DFT results

DFT-PBE gives cubic barium zirconate (Pm-3m, no. 221) (initial structure: P4mm) a relative energy vs. the Pm-3m polymorph of 0.00 meV/atom.